Computed values

When the reaction Mo(cht)(CO)3 → Mo(cht)(CO)2* + CO (Mo(cht)(CO)3 = tricarbonyl(cycloheptatriene)molybdenum) at a full inhibitor layer of butylphosphonic acid (bound by BuPO3H2 + OH* → PC4H10O3* + H2O; 3.4 per nm²), less one molecule per cell, on a-SiO₂ slab with 4.1 surface OH per nm² (surface cell area 1.45 nm², p = 10 Pa) is calculated with transition-state theory on HSE06-D3(BJ)//r²SCAN+rVV10 (remark: not checked against measurements; a spectator ligand has slipped on or left its metal; from a constrained structure, not a true saddle; one patch of a glass that a learned potential made; the slab has a lower form; with estimated vibrations), the log₁₀ of the net reaction rate per surface site (s⁻¹) at 150 °C, side reactions ignored is -17.1, the log₁₀ of the net reaction rate per surface site (s⁻¹) at 250 °C, side reactions ignored is -14.0 and the log₁₀ of the net reaction rate per surface site (s⁻¹) at 350 °C, side reactions ignored is -12.0.